First-principles data

With r2SCAN, we obtain for Si3N4 (C2/m) a density of 2.77 g cm⁻³, a decomposition energy ΔEd (compound minus competing phases) of 92 meV atom⁻¹ and a cohesion energy of 5.93 eV atom⁻¹. Experimentally, Si3N4 (hexagonal) has a cohesive energy of 5.93 eV per atom (atomization energy from thermochemical data at 298 K). Experimentally, Si3N4 (phase not stated) has a density of 3.2 g/cm³ (fiber).

With r2SCAN, we obtain for Cd3Zr8Mg2Na2N4 (P3m1, #156) a cell volume per atom of 19.4 A^3/atom.